[revTPSS] Zn3SiGe2N6 in C2/m (remark: doubtful): electron effective mass m* = 0.38 mₑ
[DFT-PBE] SnPbHf2O6 in Amm2, biaxially strained by +2% in the (010) plane, cell otherwise fixed: electron effective mass m* = 0.37 mₑ
[RPBE] Zr3Si5C8 in P3m1, uniaxial strain ∥ [0001]: -1%: electron effective mass m* = 0.93 mₑ
[DFT-r2SCAN] anhydrite (CaSO4) in Cmcm, -0.8% uniaxial strain along [100]: electron effective mass m* = 0.52 mₑ